GGA-PBEsol gives barium lead oxide (BaPbO3) (R-3) a lowest zone-center optical phonon frequency (negative if imaginary) of 91.31 cm⁻¹, a one-third of the trace of the high-frequency dielectric tensor of 4.957, a direction-averaged n(0) of 2.226 and a birefringence (ne − no) of -0.185. DFT-LDA gives TiO2 (R3m) a lowest zone-center optical phonon frequency (negative if imaginary) of -270.3 cm⁻¹. HSE predicts that intermetallic Ir2NiAgAl4 (Cmmm) has a lowest zone-center optical phonon frequency (negative if imaginary) of 93.72 cm⁻¹. r²SCAN gives Ga2Al2P3Sb (R3m) (+6.75% shear strain between [0001] and [1-100]) a lowest zone-center optical phonon frequency (negative if imaginary) of 49.53 cm⁻¹.